Relaxed structures from a DFT study of ZrN (Fm-3m); under a constant hydrostatic tension of 2 GPa, in tension along [111]

They can include metastable forms, forms that only their symmetry keeps from distorting, and reference structures, such as a clean host or a free molecule. Many lattices were held, and may come from another functional.

The crystal (ZrN), relaxed in r2SCAN with its tensile strain held at 1% and its other strains free, under a hydrostatic tension of 2 GPa:
{"group": "R-3m", "cell": {"a": 3.242, "c": 8.043}, "sites": [["N", "3b", 0, 0, 0.5], ["Zr", "3a", 0, 0, 0]]}

The crystal (ZrN), relaxed in r2SCAN with its tensile strain held at 2.5% and its other strains free, under a hydrostatic tension of 2 GPa:
{"group": "R-3m", "cell": {"a": 3.229, "c": 8.163}, "sites": [["N", "3b", 0, 0, 0.5], ["Zr", "3a", 0, 0, 0]]}

The crystal (ZrN), relaxed in r2SCAN with its tensile strain held at 5% and its other strains free, under a hydrostatic tension of 2 GPa:
{"group": "R-3m", "cell": {"a": 3.209, "c": 8.362}, "sites": [["N", "3b", 0, 0, 0.5], ["Zr", "3a", 0, 0, 0]]}

The crystal (ZrN), relaxed in r2SCAN with its tensile strain held at 7.5% and its other strains free, under a hydrostatic tension of 2 GPa:
{"group": "R-3m", "cell": {"a": 3.19, "c": 8.561}, "sites": [["N", "3b", 0, 0, 0.5], ["Zr", "3a", 0, 0, 0]]}

The crystal (ZrN), relaxed in r2SCAN with its tensile strain held at 10% and its other strains free, under a hydrostatic tension of 2 GPa:
{"group": "R-3m", "cell": {"a": 3.175, "c": 8.76}, "sites": [["N", "3b", 0, 0, 0.5], ["Zr", "3a", 0, 0, 0]]}

The crystal (ZrN), relaxed in r2SCAN with its tensile strain held at 12.5% and its other strains free, under a hydrostatic tension of 2 GPa:
{"group": "R-3m", "cell": {"a": 3.161, "c": 8.959}, "sites": [["N", "3b", 0, 0, 0.5], ["Zr", "3a", 0, 0, 0]]}

The crystal (ZrN), relaxed in r2SCAN with its tensile strain held at 15% and its other strains free, under a hydrostatic tension of 2 GPa:
{"group": "R-3m", "cell": {"a": 3.15, "c": 9.158}, "sites": [["N", "3b", 0, 0, 0.5], ["Zr", "3a", 0, 0, 0]]}

The crystal (ZrN), relaxed in r2SCAN with its tensile strain held at 17.5% and its other strains free, under a hydrostatic tension of 2 GPa:
{"group": "R-3m", "cell": {"a": 3.142, "c": 9.358}, "sites": [["N", "3b", 0, 0, 0.5], ["Zr", "3a", 0, 0, 0]]}

The crystal (ZrN), relaxed in r2SCAN with its tensile strain held at 20% and its other strains free, under a hydrostatic tension of 2 GPa:
{"group": "R-3m", "cell": {"a": 3.135, "c": 9.557}, "sites": [["N", "3b", 0, 0, 0.5], ["Zr", "3a", 0, 0, 0]]}

The crystal (ZrN), relaxed in r2SCAN with its tensile strain held at 22.5% and its other strains free, under a hydrostatic tension of 2 GPa:
{"group": "R-3m", "cell": {"a": 3.13, "c": 9.756}, "sites": [["N", "3b", 0, 0, 0.5], ["Zr", "3a", 0, 0, 0]]}

The crystal (ZrN), relaxed in r2SCAN with its tensile strain held at 25% and its other strains free, under a hydrostatic tension of 2 GPa:
{"group": "R-3m", "cell": {"a": 3.126, "c": 9.955}, "sites": [["N", "3b", 0, 0, 0.5], ["Zr", "3a", 0, 0, 0]]}

The crystal (ZrN), relaxed in r2SCAN with its tensile strain held at 27.5% and its other strains free, under a hydrostatic tension of 2 GPa:
{"group": "R-3m", "cell": {"a": 3.124, "c": 10.154}, "sites": [["N", "3b", 0, 0, 0.5], ["Zr", "3a", 0, 0, 0]]}

The crystal (ZrN), relaxed in r2SCAN with its tensile strain held at 30% and its other strains free, under a hydrostatic tension of 2 GPa:
{"group": "R-3m", "cell": {"a": 3.122, "c": 10.353}, "sites": [["N", "3b", 0, 0, 0.5], ["Zr", "3a", 0, 0, 0]]}

The crystal (ZrN), relaxed in r2SCAN with its tensile strain held at 32.5% and its other strains free, under a hydrostatic tension of 2 GPa:
{"group": "R-3m", "cell": {"a": 3.122, "c": 10.552}, "sites": [["N", "3b", 0, 0, 0.5], ["Zr", "3a", 0, 0, 0]]}

The crystal (ZrN), relaxed in r2SCAN with its tensile strain held at 35% and its other strains free, under a hydrostatic tension of 2 GPa:
{"group": "R-3m", "cell": {"a": 3.124, "c": 10.751}, "sites": [["N", "3b", 0, 0, 0.5], ["Zr", "3a", 0, 0, 0]]}

The crystal (ZrN), relaxed in r2SCAN with its tensile strain held at 37.5% and its other strains free, under a hydrostatic tension of 2 GPa:
{"group": "R-3m", "cell": {"a": 3.126, "c": 10.95}, "sites": [["N", "3b", 0, 0, 0.5], ["Zr", "3a", 0, 0, 0]]}

The crystal (ZrN), relaxed in r2SCAN with its tensile strain held at 40% and its other strains free, under a hydrostatic tension of 2 GPa:
{"group": "R-3m", "cell": {"a": 3.129, "c": 11.149}, "sites": [["N", "3b", 0, 0, 0.5], ["Zr", "3a", 0, 0, 0]]}

The crystal (ZrN), relaxed in r2SCAN with its tensile strain held at 45% and its other strains free, under a hydrostatic tension of 2 GPa:
{"group": "R-3m", "cell": {"a": 3.127, "c": 11.548}, "sites": [["N", "3b", 0, 0, 0.5], ["Zr", "3a", 0, 0, 0]]}

The crystal (ZrN), relaxed in r2SCAN with its tensile strain held at 47.5% and its other strains free, under a hydrostatic tension of 2 GPa:
{"group": "R-3m", "cell": {"a": 3.122, "c": 11.747}, "sites": [["N", "3b", 0, 0, 0.5], ["Zr", "3a", 0, 0, 0]]}

The crystal (ZrN), relaxed in r2SCAN with its tensile strain held at 50% and its other strains free, under a hydrostatic tension of 2 GPa:
{"group": "R-3m", "cell": {"a": 3.105, "c": 11.946}, "sites": [["N", "3b", 0, 0, 0.5], ["Zr", "3a", 0, 0, 0]]}

The crystal (ZrN), relaxed in r2SCAN with its tensile strain held at 42.5% and its other strains free, under a hydrostatic tension of 2 GPa:
{"group": "R-3m", "cell": {"a": 3.127, "c": 11.348}, "sites": [["N", "3b", 0, 0, 0.5], ["Zr", "3a", 0, 0, 0]]}

The crystal (ZrN), relaxed in PBEsol with its tensile strain held at 1% and its other strains free, under a hydrostatic tension of 2 GPa:
{"group": "R-3m", "cell": {"a": 3.218, "c": 7.986}, "sites": [["N", "3b", 0, 0, 0.5], ["Zr", "3a", 0, 0, 0]]}

The crystal (ZrN), relaxed in PBEsol with its tensile strain held at 2.5% and its other strains free, under a hydrostatic tension of 2 GPa:
{"group": "R-3m", "cell": {"a": 3.205, "c": 8.104}, "sites": [["N", "3b", 0, 0, 0.5], ["Zr", "3a", 0, 0, 0]]}

The crystal (ZrN), relaxed in PBEsol with its tensile strain held at 5% and its other strains free, under a hydrostatic tension of 2 GPa:
{"group": "R-3m", "cell": {"a": 3.184, "c": 8.302}, "sites": [["N", "3b", 0, 0, 0.5], ["Zr", "3a", 0, 0, 0]]}

The crystal (ZrN), relaxed in PBEsol with its tensile strain held at 7.5% and its other strains free, under a hydrostatic tension of 2 GPa:
{"group": "R-3m", "cell": {"a": 3.165, "c": 8.499}, "sites": [["N", "3b", 0, 0, 0.5], ["Zr", "3a", 0, 0, 0]]}

The crystal (ZrN), relaxed in PBEsol with its tensile strain held at 10% and its other strains free, under a hydrostatic tension of 2 GPa:
{"group": "R-3m", "cell": {"a": 3.15, "c": 8.697}, "sites": [["N", "3b", 0, 0, 0.5], ["Zr", "3a", 0, 0, 0]]}

The crystal (ZrN), relaxed in PBEsol with its tensile strain held at 12.5% and its other strains free, under a hydrostatic tension of 2 GPa:
{"group": "R-3m", "cell": {"a": 3.135, "c": 8.895}, "sites": [["N", "3b", 0, 0, 0.5], ["Zr", "3a", 0, 0, 0]]}

The crystal (ZrN), relaxed in PBEsol with its tensile strain held at 15% and its other strains free, under a hydrostatic tension of 2 GPa:
{"group": "R-3m", "cell": {"a": 3.123, "c": 9.092}, "sites": [["N", "3b", 0, 0, 0.5], ["Zr", "3a", 0, 0, 0]]}

The crystal (ZrN), relaxed in PBEsol with its tensile strain held at 17.5% and its other strains free, under a hydrostatic tension of 2 GPa:
{"group": "R-3m", "cell": {"a": 3.114, "c": 9.29}, "sites": [["N", "3b", 0, 0, 0.5], ["Zr", "3a", 0, 0, 0]]}

The crystal (ZrN), relaxed in PBEsol with its tensile strain held at 20% and its other strains free, under a hydrostatic tension of 2 GPa:
{"group": "R-3m", "cell": {"a": 3.107, "c": 9.488}, "sites": [["N", "3b", 0, 0, 0.5], ["Zr", "3a", 0, 0, 0]]}

The crystal (ZrN), relaxed in PBEsol with its tensile strain held at 22.5% and its other strains free, under a hydrostatic tension of 2 GPa:
{"group": "R-3m", "cell": {"a": 3.1, "c": 9.685}, "sites": [["N", "3b", 0, 0, 0.5], ["Zr", "3a", 0, 0, 0]]}

The crystal (ZrN), relaxed in PBEsol with its tensile strain held at 25% and its other strains free, under a hydrostatic tension of 2 GPa:
{"group": "R-3m", "cell": {"a": 3.096, "c": 9.883}, "sites": [["N", "3b", 0, 0, 0.5], ["Zr", "3a", 0, 0, 0]]}

The crystal (ZrN), relaxed in PBEsol with its tensile strain held at 27.5% and its other strains free, under a hydrostatic tension of 2 GPa:
{"group": "R-3m", "cell": {"a": 3.093, "c": 10.081}, "sites": [["N", "3b", 0, 0, 0.5], ["Zr", "3a", 0, 0, 0]]}

The crystal (ZrN), relaxed in PBEsol with its tensile strain held at 30% and its other strains free, under a hydrostatic tension of 2 GPa:
{"group": "R-3m", "cell": {"a": 3.09, "c": 10.278}, "sites": [["N", "3b", 0, 0, 0.5], ["Zr", "3a", 0, 0, 0]]}

The crystal (ZrN), relaxed in PBEsol with its tensile strain held at 32.5% and its other strains free, under a hydrostatic tension of 2 GPa:
{"group": "R-3m", "cell": {"a": 3.089, "c": 10.476}, "sites": [["N", "3b", 0, 0, 0.5], ["Zr", "3a", 0, 0, 0]]}

The crystal (ZrN), relaxed in PBEsol with its tensile strain held at 35% and its other strains free, under a hydrostatic tension of 2 GPa:
{"group": "R-3m", "cell": {"a": 3.088, "c": 10.674}, "sites": [["N", "3b", 0, 0, 0.5], ["Zr", "3a", 0, 0, 0]]}

The crystal (ZrN), relaxed in PBEsol with its tensile strain held at 37.5% and its other strains free, under a hydrostatic tension of 2 GPa:
{"group": "R-3m", "cell": {"a": 3.088, "c": 10.871}, "sites": [["N", "3b", 0, 0, 0.5], ["Zr", "3a", 0, 0, 0]]}

The crystal (ZrN), relaxed in PBEsol with its tensile strain held at 40% and its other strains free, under a hydrostatic tension of 2 GPa:
{"group": "R-3m", "cell": {"a": 3.088, "c": 11.069}, "sites": [["N", "3b", 0, 0, 0.5], ["Zr", "3a", 0, 0, 0]]}

The crystal (ZrN), relaxed in PBEsol with its tensile strain held at 45% and its other strains free, under a hydrostatic tension of 2 GPa:
{"group": "R-3m", "cell": {"a": 3.079, "c": 11.464}, "sites": [["N", "3b", 0, 0, 0.5], ["Zr", "3a", 0, 0, 0]]}

The crystal (ZrN), relaxed in PBEsol with its tensile strain held at 47.5% and its other strains free, under a hydrostatic tension of 2 GPa:
{"group": "R-3m", "cell": {"a": 3.071, "c": 11.662}, "sites": [["N", "3b", 0, 0, 0.5], ["Zr", "3a", 0, 0, 0]]}

The crystal (ZrN), relaxed in PBEsol with its tensile strain held at 42.5% and its other strains free, under a hydrostatic tension of 2 GPa:
{"group": "R-3m", "cell": {"a": 3.083, "c": 11.267}, "sites": [["N", "3b", 0, 0, 0.5], ["Zr", "3a", 0, 0, 0]]}

The crystal (ZrN), relaxed in RPBE with its tensile strain held at 1% and its other strains free, under a hydrostatic tension of 2 GPa:
{"group": "R-3m", "cell": {"a": 3.266, "c": 8.103}, "sites": [["N", "3b", 0, 0, 0.5], ["Zr", "3a", 0, 0, 0]]}

The crystal (ZrN), relaxed in RPBE with its tensile strain held at 2.5% and its other strains free, under a hydrostatic tension of 2 GPa:
{"group": "R-3m", "cell": {"a": 3.253, "c": 8.224}, "sites": [["N", "3b", 0, 0, 0.5], ["Zr", "3a", 0, 0, 0]]}

The crystal (ZrN), relaxed in RPBE with its tensile strain held at 5% and its other strains free, under a hydrostatic tension of 2 GPa:
{"group": "R-3m", "cell": {"a": 3.233, "c": 8.424}, "sites": [["N", "3b", 0, 0, 0.5], ["Zr", "3a", 0, 0, 0]]}

The crystal (ZrN), relaxed in RPBE with its tensile strain held at 7.5% and its other strains free, under a hydrostatic tension of 2 GPa:
{"group": "R-3m", "cell": {"a": 3.215, "c": 8.625}, "sites": [["N", "3b", 0, 0, 0.5], ["Zr", "3a", 0, 0, 0]]}

The crystal (ZrN), relaxed in RPBE with its tensile strain held at 10% and its other strains free, under a hydrostatic tension of 2 GPa:
{"group": "R-3m", "cell": {"a": 3.2, "c": 8.825}, "sites": [["N", "3b", 0, 0, 0.5], ["Zr", "3a", 0, 0, 0]]}

The crystal (ZrN), relaxed in RPBE with its tensile strain held at 12.5% and its other strains free, under a hydrostatic tension of 2 GPa:
{"group": "R-3m", "cell": {"a": 3.187, "c": 9.026}, "sites": [["N", "3b", 0, 0, 0.5], ["Zr", "3a", 0, 0, 0]]}

The crystal (ZrN), relaxed in RPBE with its tensile strain held at 15% and its other strains free, under a hydrostatic tension of 2 GPa:
{"group": "R-3m", "cell": {"a": 3.177, "c": 9.227}, "sites": [["N", "3b", 0, 0, 0.5], ["Zr", "3a", 0, 0, 0]]}

The crystal (ZrN), relaxed in RPBE with its tensile strain held at 17.5% and its other strains free, under a hydrostatic tension of 2 GPa:
{"group": "R-3m", "cell": {"a": 3.169, "c": 9.427}, "sites": [["N", "3b", 0, 0, 0.5], ["Zr", "3a", 0, 0, 0]]}

The crystal (ZrN), relaxed in RPBE with its tensile strain held at 20% and its other strains free, under a hydrostatic tension of 2 GPa:
{"group": "R-3m", "cell": {"a": 3.163, "c": 9.628}, "sites": [["N", "3b", 0, 0, 0.5], ["Zr", "3a", 0, 0, 0]]}

The crystal (ZrN), relaxed in RPBE with its tensile strain held at 22.5% and its other strains free, under a hydrostatic tension of 2 GPa:
{"group": "R-3m", "cell": {"a": 3.158, "c": 9.828}, "sites": [["N", "3b", 0, 0, 0.5], ["Zr", "3a", 0, 0, 0]]}

The crystal (ZrN), relaxed in RPBE with its tensile strain held at 25% and its other strains free, under a hydrostatic tension of 2 GPa:
{"group": "R-3m", "cell": {"a": 3.156, "c": 10.029}, "sites": [["N", "3b", 0, 0, 0.5], ["Zr", "3a", 0, 0, 0]]}

The crystal (ZrN), relaxed in RPBE with its tensile strain held at 27.5% and its other strains free, under a hydrostatic tension of 2 GPa:
{"group": "R-3m", "cell": {"a": 3.153, "c": 10.23}, "sites": [["N", "3b", 0, 0, 0.5], ["Zr", "3a", 0, 0, 0]]}

The crystal (ZrN), relaxed in RPBE with its tensile strain held at 30% and its other strains free, under a hydrostatic tension of 2 GPa:
{"group": "R-3m", "cell": {"a": 3.152, "c": 10.43}, "sites": [["N", "3b", 0, 0, 0.5], ["Zr", "3a", 0, 0, 0]]}

The crystal (ZrN), relaxed in RPBE with its tensile strain held at 32.5% and its other strains free, under a hydrostatic tension of 2 GPa:
{"group": "R-3m", "cell": {"a": 3.153, "c": 10.631}, "sites": [["N", "3b", 0, 0, 0.5], ["Zr", "3a", 0, 0, 0]]}

The crystal (ZrN), relaxed in RPBE with its tensile strain held at 35% and its other strains free, under a hydrostatic tension of 2 GPa:
{"group": "R-3m", "cell": {"a": 3.155, "c": 10.831}, "sites": [["N", "3b", 0, 0, 0.5], ["Zr", "3a", 0, 0, 0]]}

The crystal (ZrN), relaxed in RPBE with its tensile strain held at 37.5% and its other strains free, under a hydrostatic tension of 2 GPa:
{"group": "R-3m", "cell": {"a": 3.159, "c": 11.032}, "sites": [["N", "3b", 0, 0, 0.5], ["Zr", "3a", 0, 0, 0]]}

The crystal (ZrN), relaxed in RPBE with its tensile strain held at 40% and its other strains free, under a hydrostatic tension of 2 GPa:
{"group": "R-3m", "cell": {"a": 3.161, "c": 11.232}, "sites": [["N", "3b", 0, 0, 0.5], ["Zr", "3a", 0, 0, 0]]}

The crystal (ZrN), relaxed in RPBE with its tensile strain held at 45% and its other strains free, under a hydrostatic tension of 2 GPa:
{"group": "R-3m", "cell": {"a": 3.16, "c": 11.634}, "sites": [["N", "3b", 0, 0, 0.5], ["Zr", "3a", 0, 0, 0]]}

The crystal (ZrN), relaxed in RPBE with its tensile strain held at 47.5% and its other strains free, under a hydrostatic tension of 2 GPa:
{"group": "R-3m", "cell": {"a": 3.155, "c": 11.834}, "sites": [["N", "3b", 0, 0, 0.5], ["Zr", "3a", 0, 0, 0]]}

The crystal (ZrN), relaxed in RPBE with its tensile strain held at 42.5% and its other strains free, under a hydrostatic tension of 2 GPa:
{"group": "R-3m", "cell": {"a": 3.159, "c": 11.433}, "sites": [["N", "3b", 0, 0, 0.5], ["Zr", "3a", 0, 0, 0]]}
